Simulation summary

IrAgCu₂ [Pmm2] (in the CoAgCu₂ lattice) was studied in DFT-PBEsol, where its density of states within about 0.2 eV of the Fermi level equals 0.687 states/eV per atom and its mean Fermi velocity equals 3.892 10⁵ m/s.